Computed values

| crystal | space group | functional | formation energy [eV per atom] |
|---|---|---|---|
| LuSeCl | Pmmn | LDA | -2.1 |
| 1T-tantalum ditelluride | P-3m1 | HSE06+D3(BJ) | -0.4 |